## B$_2$Al$_4$P$_5$As (P3m1, #156), (0001) biaxial strain, ε = +1.5%
r2SCANh results
calculated bandgap energy: 1.46 eV

## YRbTe$_2$ (P6$_3$/mmc, #194)
HSE06 results
calculated bandgap energy: 2.10 eV

## Pt$_3$Ag$_2$La (Cmmm, #65)
r2SCAN+SOC results
calculated bandgap energy: 0.00 eV

## Ba$_2$BO$_3$Br (P321, #150)
HSE06 results
calculated bandgap energy: 4.09 eV

## TiSiC2 (P-4m2), +2% uniaxial strain along [001], other dimensions held
evGW0@r2SCAN results
calculated bandgap energy: 0.93 eV

## ordered Ga$_{0.75}$Al$_{0.25}$Sb (P3m1, #156)
optB86b-vdW results
calculated bandgap energy: 0.00 eV

## CdYCsCl$_6$ (P312, #149), lattice parameters set to CsYCdBr$_6$ values
optB86b-vdW results
remark: doubtful: it relaxed to a cell whose proportions differ from the given one's by over 8%
calculated bandgap energy: 3.69 eV

## Ca4SSe3 (Cmmm)
WC results
calculated bandgap energy: 1.99 eV